Simulation summary

## Y atom occupying an Ti site in amorphous Ti42C17N41, mean across local environments, one per site
DFT-r2SCAN results
remark: not checked against measurements; a learned potential made the glass; some hops differ from the host atom's; sites were chosen for an easy hop of the host's atom
impurity–vacancy binding energy with a neighboring V_Ti (positive values mean attraction): 0.94 eV

## amorphous Al2O3 with 7.2 OH per nm², reaction O-H* + Mo(NtBu)2(NMe2)2 → O-Mo(NtBu)2(NMe2)* + HNMe2 (Mo(NtBu)2(NMe2)2 = bis(tert-butylimido)bis(dimethylamido)molybdenum) at a full inhibitor layer of (dimethylamino)trimethylsilane (bound by SiMe3(NMe2) + H* → SiC3H9* + C2H7N; 2.7 per nm²), 1.11 nm² cell, gas at 10 Pa
transition-state theory on rev-vdW-DF2//r2SCAN+rVV10 results
remark: not checked against measurements; crowded by its periodic images; one patch of a glass that a learned potential made; the slab has a lower form; with estimated vibrations
base-10 logarithm of the per-site net rate in s⁻¹ at 150 °C, assuming no competing reactions: -32.2
base-10 logarithm of the per-site net rate in s⁻¹ at 250 °C, assuming no competing reactions: -27.2
base-10 logarithm of the per-site net rate in s⁻¹ at 350 °C, assuming no competing reactions: -23.7

## EtSH adsorbed on bare θ-TaN(0001), ending in Ta, molecular adsorption, coverage 1.12 nm⁻²
rev-vdW-DF2 results
remark: the same calculation in r2SCAN+rVV10 missed its lab check; the surface is metastable, as it has a lower form; at best metastable, as a reacted form is lower in r2SCAN+rVV10
adsorption energy (negative if bound): -2.16 eV

## initially bare MgO(100), after replacing 2.8 O per nm² by 2 Cl each, reaction O(surface) + 2 HCl(g) → 2 Cl(surface) + H2O(g), 1.41 nm² surface cell
HSE06//r2SCAN+rVV10 results
remark: not checked against measurements; a rebuilt layer, which a real surface needn't reach
mean ΔE_rxn from zero up to this coverage: -1.06 eV
mean differential reaction energy over the coverage step from 0.7 per nm² to this coverage: -1.16 eV

## the reaction AlH(CH3)2* → AlH(CH3)* + CH3* on Al-terminated θ-CuAl2(001) precovered with 21.9 Cu per nm², 1.46 nm² cell
harmonic transition-state theory on rev-vdW-DF2 results
remark: this method missed its lab check on clean surfaces' barriers; the surface itself rearranges; the layer rearranges into a lower form than its reference; it may split as it lands; the layer has a lower arrangement that the search missed; counts from the reactant's rearranged layer; the top may be too high, as its layer is in a higher form than the reactant's; the layer is metastable
lg(k_fwd/s⁻¹) at 200 °C: 7.7
lg(k_fwd/s⁻¹) at 300 °C: 8.7
lg(k_fwd/s⁻¹) at 400 °C: 9.5

## gold (100) surface, bare before adsorption, with 0.7 × 10¹⁴ Br atoms/cm² adsorbed, 1.34 nm² surface cell
r2SCAN+rVV10 results
initial-state mean Bader charge of the surface gold atoms that go on to bond 1 added Br: -0.05 e
Q_Bader (mean, after modification) of surface Au bonded to 1 added Br: 0.06 e
average backbond length to Au before the modification for surface Au bound to 1 of the added Br (intact backbonds only): 2.891 Å
mean interatomic distance along intact Au–Au back bonds in the modified surface, for surface Au binding 1 added Br: 2.954 Å

## gas-phase reaction LaF3 → LaF2 + F
PBE0-D3(BJ) results
d(La-F) to the leaving ligand in the reactant: 2.102 Å
total Wiberg-Mayer bond order to the leaving ligand: 0.87
relaxed force constant of the cleaved bond, before cleavage: 248 N/m
Σq_Bader over the atoms of the leaving ligand, reactant state: -0.76 e
vertical bond dissociation energy, electronic energy only: 641 kJ mol⁻¹

## titanium trialuminide (Al3Ti) (I4/mmm), free-standing 1.14 nm thick (112) film, D022 structure, 5 atomic layers
DFT-r2SCAN results
remark: magnetic here, unlike the bulk, perhaps spuriously
optimized spacing between layers 1 and 2, counted from the top surface: 2.280 Å
optimized spacing between layers 2 and 3, counted from the top surface: 2.291 Å
optimized spacing between layers 3 and 4, counted from the top surface: 2.291 Å

## the gas-phase dissociation SiH(NCO) → Si(NCO) + H
B2GP-PLYP-D3(BJ)//ωB97X-D3(BJ) results
remark: not checked against measurements
bond dissociation energy at 0 K: 3.02 eV

## α-cristobalite SiO2(101) with 4.9 single silanols per nm², surface O atom (bonded to Si, and to Hf of the adsorbate; 0.3 Å below the adsorbate-free surface's top heavy atom) beside the adsorbed product of the step O-Hf(NEtMe)3* + NH3 → O-Hf(NH2)(NEtMe)2* + HNEtMe (earlier: Hf(NEtMe)4 binds at O-H and loses NEtMe as HNEtMe), coverage 0.61 per nm²
r2SCAN on r2SCAN+rVV10 geometries results
remark: the product may have lower forms
Bader atomic charge q(O) in the electronic ground state: -1.49 e
Bader charge on core-ionised O, counting the hole's positive charge: -0.84 e

## bare Mo(110) surface, C atom (in C6H5S; bonded to H and 2 C, and to Mo of the surface; C-C 1.43 to 1.44 Å, C-surface Mo 2.55 Å; one of 2 alike) of reacted PhSH (split into C6H5S (on Mo) and H (on Mo)), adsorbed at a surface density of 0.89 × 10¹⁴ per cm²
RPBE ΔSCF on r2SCAN+rVV10 geometries results
remark: its lab check passed, but had no case like this; other products may be lower
binding energy of the C 1s photoemission line (zero at the Fermi level, calibrated using one measured line): 284.65 eV

## In-site-doped In2O3 (Ia-3) with [Ta]/([Ta] + [In]) = 3.12% (9.5×10²⁰ cm⁻³), neutral dopant in a periodic supercell, site coordinated by 6 O, undoped r2SCAN lattice parameters, site symmetry 2, without SOC
DFT-r2SCAN results
remark: the same calculation in HSE06 missed its lab check; another form is close in energy, and other methods may prefer it
Fermi level relative to the valence band maximum: 3.312 eV
absorption-edge blueshift: 1.690 eV
electron optical mass: 0.505 m_0
plasma energy Ep without background dielectric screening: 2.28 eV

## Rh(CO)4(a) → Rh(CO)3(a) + CO(a) on oxygen-precovered rhodium (111) at 4.0 O nm⁻², surface cell area 1.01 nm²
r2SCAN+rVV10//rev-vdW-DF2 results
remark: the same calculation in rev-vdW-DF2 missed its lab check on clean surfaces' barriers; the layer rearranges into a higher form than its reference, and a lower one may exist; the search may have missed a lower arrangement of the layer; the slab's lower magnetic state isn't used
reverse activation barrier from the separately adsorbed products: 0.74 eV

## ruthenium in fcc copper at the (111)/(-1-15)[1-10] asymmetric tilt boundary (Σ = 9), A = 1.00 nm² per solute
DFT-PBEsol results
remark: only its sign in r2SCAN was checked against measurements
Rice-Wang change in work of separation per solute atom, solute left in its as-cleaved position (negative if embrittling): 0.53 eV

## the gas-phase ion-pair formation e⁻ + TaHCl4 → TaHCl3⁺ + Cl⁻ + e⁻
CCSD(T)//ωB97X-D3(BJ) results
remark: not checked against measurements
thermochemical threshold at 0 K: 7.77 eV

## CHCHCHCHC* → CHCHCHC* + CH* on Ir(111)
RPBE//rev-vdW-DF2 results
activation energy (Ea) relative to the adsorbed reactant state: 1.06 eV

## reaction Ru(PhEt)(chd)* + O* → Ru(cyclo[C(CHCH3)CHCHCHCHCH])(chd)* + OH* on Ru(0001) precovered with 5.0 O per nm², 1.59 nm² cell, PhEt: ethylbenzene, chd: 1,3-cyclohexadiene
RPBE//rev-vdW-DF2 results
remark: the clean surface's cell may differ in width
difference in gas-referenced transition-state energy between the covered and clean surfaces (covered − clean): 0.70 eV

## Ti (P63/mmc), randomly placed interstitial H atoms, 12.0 per 100 lattice sites
LDA on PBEsol geometries results
Fermi-level DOS per atom: 1.2 states/(eV atom)

## low-density a-InGaZnO4 (ρ = 5.24 g/cm³), O atom (neighbours Zn at 2.00 Å (which has 5 O), In at 2.04 Å (5 O), In at 2.05 Å (5 O)), quenched sample no. 2, free of defects, convolved with a 1 eV broadening function, energies calibrated on the observed peak of ZnO
r2SCAN with a full core hole results
remark: not checked against measurements; a learned potential made the glass
O K-edge σ_abs at peak 1 of 3: 0.86 Mb
cross section at the 2nd of 3 maxima in the O K-edge NEXAFS: 0.71 Mb
oxygen K-edge X-ray absorption cross section at peak 3 of 3: 0.53 Mb

## [CoCl4]²⁻ dissolved in water, tetrahedral, quartet
B3LYP-D4/C-PCM with no outer waters results
cobalt–chlorine bond length: 2.324 Å

## In(C6H4O2)(H2O)4⁺ (aq), octahedral, singlet, ligand bound by 2 phenolic O; ligand, in any protonation state: catecholate
B3LYP-D4/C-PCM with no outer waters results
bond length from In to the ligand's phenolic O: 2.108 Å
r_min(In–O_water): 2.230 Å
longest In–O(H2O) bond: 2.279 Å

## SiO2/Si(001) (model 2), Si atom (bonded to 1 H at 1.63 Å, 1 O at 1.64 Å and 2 Si at 2.35 Å; bonded to the added H; 2.8 Å into the Si from the interface) at a regular Si-Si bond with added H (charge +1; 1.9 Å into the Si from the interface) in a stack
DFT-HSE06 results
remark: one small model of the interface
IAO atomic charge of silicon in the electronic ground state: 0.78 e

## a 5-layer stack of WS2 in AbA CaC AcA BaB AbA stacking, sites lettered from the bottom, anions in capitals
HSE06 on r2SCAN+rVV10 geometries results
remark: not checked against measurements
K-point conduction-band minimum (CBM) measured from the upper-surface vacuum level: -3.803 eV
share of the CBM partial charge density in layer 1 from the bottom: 0.00 %
share of the CBM partial charge density in layer 2 from the bottom: 0.00 %
share of the CBM partial charge density in layer 3 from the bottom: 0.00 %
share of the CBM partial charge density in layer 4 from the bottom: 100 %
share of the CBM partial charge density in layer 5 from the bottom: 0.00 %

## O-site vacancy in amorphous quaternary In–Ga–Zn–O, In:Ga:Zn = 2:1:1, sample-averaged
HISS + transition-state theory with r2SCAN prefactors results
remark: a learned potential made the glass; not checked against measurements
log10 D_eff [cm²/s] (T = 100 °C, EF = CBM, trapping at q = 0): -21.2
log10 D_eff [cm²/s] (T = 200 °C, EF = CBM, trapping at q = 0): -17.0
log10 D_eff [cm²/s] (T = 300 °C, EF = CBM, trapping at q = 0): -14.3
log10 D_eff [cm²/s] (T = 400 °C, EF = CBM, trapping at q = 0): -12.4